First-principles data

Q: What does rev-vdW-DF2 give for an ordered monolayer of the phosphonic acid C6H7O3P (R-PO(OH)2 → RPO3* + H2, R = phenyl) on bare (111)-oriented iridium surface (remark: not checked against measurements; a thicker slab probably binds a little more strongly; a small difference, which magnifies errors)?
A: The ΔE per added molecule (3.93 → 4.49 molecules/nm², ΔE < 0 favorable) is -1.5 eV and the ΔE per added molecule (4.49 → 5.24 molecules/nm², ΔE < 0 favorable) is -1.7 eV.

Task: estimate the r²SCAN + transition-state theory with a kT/h prefactor result for an O vacancy near the interface of amorphous Al2O3 on β-Ga2O3(-201) (6.0 Å into the β-Ga2O3 from interface 2, total charge +1, reaction: H in the O vacancy → the vacancy + H on a nearby anion) (remark: one path at one site in one model; not checked against measurements).
Answer: log10 of the forward rate constant (s⁻¹) from the ZPE-corrected barrier at 125 °C -9.5, log10 of the forward rate constant (s⁻¹) from the ZPE-corrected barrier at 400 °C -0.1, common logarithm of the zero-point-corrected back-reaction rate in s⁻¹ at 125 °C 4.3 and common logarithm of the zero-point-corrected back-reaction rate in s⁻¹ at 400 °C 8.0

Q: What does PBEsol ΔSCF on HSE06 geometries give for an N atom (bonded to 2 Si at 1.72 to 1.77 Å and 1 Sb at 2.18 Å; bonded to the added Sb; 5.1 Å into the amorphous Si3N4 from the other interface) at a Si dangling bond (backed by three N) with Sb in place of the Si (charge 0; 6.6 Å into the amorphous Si3N4 from the interface) in a stack of SiO$_{2}$/Si$_{3}$N$_{4}$ interface (remark: atoms' shifts narrowly missed their lab check; one small model of the interface)?
A: The N 1s CLS vs. the same atom with the defect absent is -0.54 eV, the initial-state part of the defect-induced N 1s BE shift (same atom, with vs. without the defect) is -0.13 eV and the final-state (screening) contribution to the N 1s binding energy shift relative to the same atom in the defect-free structure is -0.41 eV.

Task: estimate the PBEsol on HSE06 geometries result for a pair made of Y on the Hf site and F on the O site (YHf–FO) in monoclinic hafnium(IV) oxide [P2$_{1}$/c] (charge -1, spin 1/2, on the O site with 3 Hf at a mean 2.08 Å, about C1 symmetry, nucleus: Hf with 7 O at 2.05 to 2.24 Å, 3.37 Å from the atom with the most spin).
Answer: N↑ − N↓ in the atom's Voronoi cell 0.037 electrons

Task: estimate the rev-vdW-DF2 result for the SiI$_{3}$N(CH$_{3}$)$_{2}$* → SiI$_{2}$N(CH$_{3}$)$_{2}$* + I* step on ZrSi$_{2}$(021) with Si termination and axes c < a < b (remark: not checked against measurements).
Answer: ΔE$_{rxn}$ (species adsorbed separately) -1.77 eV

Q: What does r²SCAN+rVV10 give for a gain peak (mostly the symmetric P-H stretch of PH2 bonded to Si) in the infrared difference spectrum (after less before, reacting groups only, field normal to the surface, 20 cm-1 line width) of the step PH3(g) → PH2* + H* (at two neighbouring top atoms (bare Si and bare Si)) on otherwise H-covered Si(111) (1.2 nm² cell) (remark: not checked against measurements; the product may have lower forms)?
A: The height-matched single-line IR intensity gained per simulation cell is 2.6 km/mol.

Q: What does rev-vdW-DF2 give for an ordered monolayer of the amine C6H7N (R-NH2 → RNH2*, R = phenyl) on pristine m-ZrO$_{2}$(001) (molecular coverage 3.73 nm⁻², 1 per periodic cell) (remark: this kind of calculation missed its lab check; such tilts were far too large)?
A: The tilt angle of the tails relative to the surface normal is 36 °.

Q: What does DD-PBE0 on HSE06 geometries give for a pair made of interstitial F and Mg on the In site (F$_{\mathrm{i}}$–Mg$_{\mathrm{In}}$) in cubic diindium trioxide (charge -1, spin 1/2, on the In site with 6 O at a mean 2.18 Å, about C1 symmetry, nucleus: In with 6 O at 2.13 to 2.26 Å, 2.26 Å from the atom with the most spin) (remark: a lower, rearranged state exists; the isotropic part lacks core polarization)?
A: The ¹¹⁵In isotropic hyperfine constant is -71.0 MHz and the axial hyperfine parameter b for indium-115 (with A∥ = a + 2b) is -2.38 MHz.

Task: estimate the r²SCAN+rVV10 result for one Nb atom on free-standing monolayer 1H-MoS2 with Nb in place of one Mo (remark: this method missed its lab check).
Answer: relative energy of the permeation transition state (reference: isolated atom) -1.21 eV, transition-state energy for passing through the sheet, relative to bulk Nb 5.56 eV and energy difference between the penetration transition state and an adatom on the pristine sheet, positive if the transition state is higher 1.45 eV

Task: estimate the r²SCAN+rVV10 result for the band of the C-H stretch of CH3 bonded to N (the highest in wavenumber of 3 such; 2 modes per cell) at the reacting site after the step SiMe3(NMe2) → SiMe3* + NMe2* on bare MgO(100) surface (in-plane cell area of 1.4 nm²) (remark: such values missed their lab check in r2SCAN+rVV10; the product may have lower forms).
Answer: intensity-weighted centroid of the harmonic frequencies 3032 1/cm, Morse estimate of the anharmonic vibrational wave number 2901 1/cm and harmonic frequency with H replaced by D 2234 1/cm

Task: estimate the TASK result for an In DB (neighbors: 2 P, 1 O) near the HfO$_{2}$/InP(001) interface (In-terminated InP) (1.0 Å deep in InP, measured from interface 2, its cation-terminated (001) bottom face adjoining HfO$_{2}$) (remark: one site in one model; shallow levels aren't counted).
Answer: equilibrium defect charge state across the full band gap of InP 1 e

Task: estimate the r²SCAN+rVV10 with HSE06 band edges result for Sr on the Al site (SrAl) in GaAlSb$_{2}$ [P$\bar{4}$m2] (chemically ordered alloy) (remark: a further charge may be stable; this method missed its lab check).
Answer: highest thermodynamically stable charge state 0.00 e and minimum stable charge q$_{min}$ -1 e

Task: estimate the r2SCAN result for a Ga atom (bonded to 4 O; 2.65 Å from the defect) at interstitial H (charge -1; as H on metal; nearest metals Zn at 1.6 Å, Ga at 2.2 Å, Ga at 2.6 Å, Ga at 3.0 Å and Zn at 3.1 Å) in amorphous multicomponent oxide with In, Ga and Zn cations in a mole ratio of 1:1:4 (remark: such values missed their lab check; a learned potential made the glass; usually not the lowest form at this charge; includes a lasting rearrangement of the glass).
Answer: nuclear quadrupole coupling constant C_Q of ⁷¹Ga -27.0 MHz and η$_{Q}$ 0.20

Task: estimate the RPBE-D3(0) on r²SCAN+rVV10 geometries result for one C atom on free-standing monolayer 1H-WS2 with two S vacancies, one in each face and as close as they can be (remark: barely checked against measurements).
Answer: E$_{ads}$ at the preferred site (vs. isolated atom, > 0 if bound) 7.72 eV and energy relative to an adatom on the pristine sheet, at its deepest site -5.82 eV

Q: What does DD-PBE0 on HSE06 geometries give for Os on the Al site (OsAl) in corundum (aluminum(III) oxide) (charge +3, spin 1, about C1 symmetry, nucleus: O with 1 Os at 1.94 Å and 3 Al at 1.94 to 2.15 Å, 1.94 Å from the atom with the most spin)?
A: The ¹⁷O A$_{iso}$ is -3.22 MHz, the axial component of the ¹⁷O hyperfine tensor, (A∥ − A$_{iso}$)/2 is -5.32 MHz, the e²qQ/h for ¹⁷O is 3.77 MHz and the N↑ − N↓ in the atom's Voronoi cell is 0.063 electrons.

Task: estimate the r²SCAN ΔSCF on r²SCAN+rVV10 geometries result for a C atom (in C9H24HfN3; bonded to 2 H, N and C; one of 3 alike) of the adsorbed product of the step Hf(NEtMe)4 → Hf(NEtMe)3* + NEtMe* on α-quartz SiO$_{2}$(0001) with Si–O–Si bridges closing the surface and no hydroxyls (coverage 0.70 × 10¹⁴ cm⁻²) (remark: not checked against measurements; the product may have lower forms).
Answer: C 1s BE shift from C with 2 H, N and C as bonded neighbors in TEMAH vapor 0.13 eV, C 1s initial-state shift vs. C bonded to 2 H, N and C in gas-phase Hf(NEtMe)4 0.82 eV and ΔBE_FS of C 1s relative to C bonded to 2 H, N and C in gaseous Hf(NEtMe)4 -0.69 eV

Q: What does transition-state theory on PBEsol with r²SCAN+rVV10's prefactor give for a single Cr atom adsorbed at the B step edge (triangular microfacet) of Au(111) (remark: the same calculation in r2SCAN+rVV10 missed its lab check on barriers)?
A: The jump rate per path over the step edge to the lower terrace at 25 °C is 99000 s⁻¹, the jump rate per path over the step edge to the lower terrace at 100 °C is 3e+06 s⁻¹, the jump rate per path over the step edge to the lower terrace at 250 °C is 1.5e+08 s⁻¹ and the jump rate per path over the step edge to the lower terrace at 400 °C is 1.3e+09 s⁻¹.

Q: What does HSE06 give for Mn on Ga's site next to P on N's site in wurtzite GaN [P63mc] (charge 0, spin 2, about C3v symmetry, nucleus: P with 1 Mn at 2.24 Å and 3 Ga at 2.24 Å, part of the defect, 2.24 Å from the atom with the most spin) (remark: the isotropic part lacks core polarization)?
A: The ³¹P Fermi contact hyperfine constant is -65.9 MHz and the b(³¹P) (A∥ = a + 2b) is -18.7 MHz.

Task: estimate the DLPNO-CCSD(T)/CBS//B3LYP-D4 plus ωB97M-V/SMD solvation result for the aqueous cleavage of the Si-P bond of SiH2(OH)-PH2 (a cluster model of phosphorus-doped silicon) by HF with H3O⁺ (3 further explicit waters, etchant at 1 mol/L, its parts already together, associative path) (remark: this method missed its lab check; no saddle was found, so a constrained structure stands in for it; in ωB97M-V/SMD it lies below a neighboring minimum, so is no barrier from that side).
Answer: TS3 free energy referenced to the free reactants (Si-O bond making, 25 °C) -4.8 kJ mol⁻¹

Task: estimate the rev-vdW-DF2//r²SCAN+rVV10 result for the removal of one surface atom as Mo(g) on N adsorbed on clean Mo(211), coverage 8.3 nm⁻² (surface area of 0.97 nm² per cell) (remark: not checked against measurements; a rebuilt layer, which a real surface needn't reach; an upper bound; r2SCAN+rVV10's magnetism here may be an artefact).
Answer: E$_{rem}$, lowest value among the sites found, any ligands sourced from the surface 7.30 eV

Task: estimate the r²SCAN+rVV10//rev-vdW-DF2 result for the reaction Al(hfac)(CH3)2* → Al(CH3)2* + hfac* on Al/Cu-terminated θ-CuAl2(101) (hfac: hexafluoroacetylacetonate) (remark: this method puts whole depositions too far uphill; the surface itself rearranges).
Answer: ΔE$_{rxn}$ (species adsorbed separately) 0.68 eV

Task: estimate the HSE06 on r²SCAN+rVV10 geometries result for NaCl-type AlN with 2.08% Li and 4.17% Hf substitution on the cation sublattice (no applied stress, one SQS realization with cell contents Al$_{45}$Hf$_{2}$LiN$_{48}$) (remark: not checked against measurements).
Answer: VBM position with the wurtzite VBM as zero, anion-aligned 0.18 eV and CBM relative to wurtzite CBM (aligned at the anions) -1.01 eV

Q: What does LDA give for perovskite BaTiO3 with 2 Sr for Ba and 2 Hf for Ti in 8 formula units (one quasi-random cell, stress-free, space group Cm, pseudocubic axes a ≤ b ≤ c, single domain at 0 K and fixed strain) (remark: the same calculation in r2SCAN+rVV10 missed its lab check; seems to include a switch that may be irreversible; the cell is polar, so this may be a frozen ferroelectric's response)?
A: The ε$_{r}$ along b between E = −1 and +1 MV/cm is 172, the polarisation response to a 1 MV/cm field along b, in the less polarisable sense is 5.25 μC/cm², the stored energy density ∫E dP from 0 to 1 MV/cm along b, on the stiffer side of the P–E curve is 2.47 J/cm³, the field-induced polarization at 1 MV/cm along b in the softer sense is 24.95 μC/cm² and the energy storage density at 1 MV/cm along b, in the softer direction is 5.73 J/cm³.

Task: estimate the HSE06 on r²SCAN geometries result for an O atom (bonded to 3 In and 1 Zn; 2.62 Å from the defect) at interstitial H (charge -1; as H on metal; nearest metals Zn at 1.9 Å, In at 1.9 Å, In at 2.1 Å, In at 3.1 Å and In at 3.2 Å) in amorphous In-Ga-Zn oxide (In:Ga:Zn = 3:1:1) (remark: such values missed their lab check; a learned potential made the glass; usually not the lowest form at this charge; includes a lasting rearrangement of the glass).
Answer: ¹⁷O QCC (C_Q) 3.17 MHz

Task: estimate the LC-ωPBE-D3(BJ)/SMD//B3LYP-D4 with no outer waters and a literature proton hydration energy result for the aqueous protolysis reaction [Bi(NH$_{2}$OH)(H$_{2}$O)$_{7}$]³⁺ ⇄ [Bi(NH$_{2}$OH)(OH)(H$_{2}$O)$_{6}$]²⁺ + H⁺ (ligand, in any protonation state: hydroxylamine) (remark: the same calculation in ωB97M-V/SMD missed its lab check; the method's mean absolute error on like measurements is 4.1 log units).
Answer: ionisation constant pKa at 25 °C 2.2

Task: estimate the r2SCAN result for Li diffusing by the vacancy mechanism in elemental tantalum [Im$\bar{3}$m] (substituting for Ta, as a complex with a vacant Ta site).
Answer: lithium Bader net charge in the minimum-energy state 0.82 e, μ(Li) in the lowest-energy state 0 μ_B, relaxation volume in the lowest-energy state -11.3 Å³ and shortest Li-Ta distance in the lowest-energy state 2.82 Å

Q: What does ωB97M-V//ωB97X-D3(BJ) give for gaseous V(N(CH3)2)3Cl?
A: The lowest-energy spin multiplicity is 2.

Task: estimate the LAK on r²SCAN geometries result for an O atom (bonded to 3 Ga; 3.67 Å from the defect) at interstitial H (charge -1; as H on metal; nearest metals Ga at 1.5 Å, Ga at 2.6 Å, Ga at 3.4 Å, Ga at 3.4 Å and Ga at 3.5 Å) in amorphous form of Ga$_{2}$O$_{3}$ (remark: such values missed their lab check; a learned potential made the glass; usually not the lowest form at this charge).
Answer: ¹⁷O QCC (C_Q) 4.95 MHz

Q: What does PBEsol give for Nb_5 cluster on TiN(111) with NH at 100% of the next-layer N sites (best structure from the search, no reaction with the substrate) (remark: the same calculation in r2SCAN+rVV10 missed its lab check; a much lower form may have been missed; a larger cell may hold a lower, longer shape; rests on an intact structure that is metastable against reacting with the surface; the program warned about an electronic state; an idealized termination; the flat form isn't level)?
A: The E$_{b}$ = (E$_{slab}$ + n E$_{atom}$ − E$_{cluster}$/slab)/n is 5.95 eV.

Q: What does r2SCAN give for a pair made of a C vacancy and F on the C site (VC–FC) in 4H-carborundum [P6$_{3}$mc] (kk configuration on C sites, total magnetic moment 1 μ_B for q = 0 and 0 μ_B for q = -1)?
A: The generalized coordinate change ΔQ, charge states 0/-1 is 4.83 amu^½ Å and the largest atomic displacement between the 0 and -1 charge states is 0.80 Å.

Q: What does HSE06 (partly with r²SCAN force constants) + T-matrix and Boltzmann transport give for Ni on the Al site (NiAl) in aluminium nitride (q = -2, 1 unpaired spin, defect density 1e20 cm⁻³, without phonon-carrier scattering) (remark: the same calculation in r2SCAN missed its lab check on dopants that give free carriers; the defect's scattering is probably a little low; leaves out scattering by the defect's spin or reorientation; rough, as an atom is too loosely held to be harmonic)?
A: The average phonon-defect relaxation rate 1/τ at 2 THz, force-constant change only is 230 ns⁻¹, the average phonon-defect relaxation rate 1/τ at 3 THz, force-constant change only is 6.2 ns⁻¹, the average phonon-defect relaxation rate 1/τ at 4 THz, force-constant change only is 11 ns⁻¹, the average phonon-defect relaxation rate 1/τ at 6 THz, force-constant change only is 100 ns⁻¹, the average phonon-defect relaxation rate 1/τ at 8 THz, force-constant change only is 130 ns⁻¹ and the average phonon-defect relaxation rate 1/τ at 12 THz, force-constant change only is 150 ns⁻¹.

Q: What does rev-vdW-DF2//r²SCAN+rVV10 give for the removal of one surface atom as NO(g) on initially bare ZrN(100), after replacing 1.2 N per nm² by O (0.84 nm² cell) (remark: not checked against measurements; an upper bound)?
A: The E$_{rem}$, lowest value among the sites found, any ligands sourced from the surface is 10.13 eV.